DFT results

V_Ge-F_i in α-germanium (spin magnetic moments of 2 and 1 μB in charge states -1 and -2, respectively) was studied in HSE06 hybrid DFT (remark: the spin is unsure; a lower electronic state was found; such energies were too low in their lab check), where its vertical photoionization energy (electron release from charge -2) equals 0.39 eV and its vertical emission energy if radiative (hole capture at charge -2) equals 0.40 eV. Within r2SCAN meta-GGA, Au on Ga's site in β-Ga2O3 (space group C2/m) (on the Ga site with 6 O neighbours at a mean 2.00 Å, net spin 0 μB at charge 0 and 1 μB at charge -1) (remark: such energies were too low in their lab check) is found to have a vertical photoionization energy (electron release from charge -1) of 1.76 eV.